Computed values

Within SG4, LaYTa2O8 (No. 5) is found to have an atomic volume of 12.8 Å³/atom. LaCuHfS4 (No. 74) was studied in HSE, where its computed energy gap equals 1.25 eV. CsBeP (P63/mmc) was studied in PET-OMAD-S (machine-learned potential), where its Hill-averaged shear modulus GH equals 35.97 GPa, its Hill-averaged Young's modulus equals 82.96 GPa, its elastic stiffness constant C11 equals 112.7 GPa, its elastic stiffness constant C12 equals 18.38 GPa, its elastic stiffness constant C13 equals 4.98 GPa and its elastic stiffness constant C33 equals 83.20 GPa. SrCa2S3 (P-3m1) was studied in GAM, where its atomic volume equals 25.2 Å³/atom.